Zr6WSb2 [P-62m] was studied in PBEsol, where its bulk modulus B equals 121 GPa. Within PET-MAD-S 1.6 (machine-learned potential), Ga3NSb2 [#156] is found to have a formation energy of 0.11 eV/atom. Within PBEsol, Mo3Se2S2 [C2/m] (on the lattice of Bi3Se2S2) is found to have a net magnetic moment μ of 1.42 μB/atom. Within B3PW91, MgAl2SnO6 [#164] is found to have a calculated band gap of 1.80 eV.